First-principles data

| Crystal | Case | Theory | Remark | Bader charge of Ni (ground state) [e] | Bader charge of Ni (with the core hole, counting its charge) [e] |
|---|---|---|---|---|---|
| bare NiSi(010), in the setting Pnma, whose b is the shortest axis | surface Ni atom (bonded to H and 4 Si; 0.1 Å above the adsorbate-free surface's top heavy atom) beside reacted SiH2I2 (split into SiH2 (on Ni and Si), I (on Ni) and I (on Si)), coverage 0.89 per nm² | r2SCAN on r2SCAN+rVV10 geometries | the thin slab distorts; the surface is metastable, as it has a lower form; other products may be lower | -0.36 | 0.01 |
| clean NiAl(110) slab | surface Ni atom (bonded to 6 Al and 3 Ni, and to Cl of the adsorbate; 0.2 Å below the adsorbate-free surface's top heavy atom) beside reacted SOCl2 (split into OS (on Al and Ni) and 2 × Cl (on Al and Ni)), coverage 1.08 per nm² | r2SCAN on r2SCAN+rVV10 geometries | other products may be lower | -1.47 | -0.70 |